First-principles data

- AgBe2AlO4 in R-3m: r²SCAN bulk modulus 198 GPa
- Hf2WTe2 in I4/mmm: r²SCAN+rVV10 bulk modulus 65 GPa